Task: estimate the derived from the RPA on formation and cohesion (on r²SCAN's orbitals) result for Ti₄H₉ [I4/mmm].
Answer: RPA-calculated energy of formation per atom of hydrogen -0.519 eV

Q: What does derived from the RPA on formation and cohesion (on r²SCAN's orbitals) give for TiVH₄ [R3̄m]?
A: The RPA-calculated energy of formation per atom of hydrogen is -0.44 eV.